HSE06 run on H6LaMgNa (space group #143) finished: computed E_g = 4.12 eV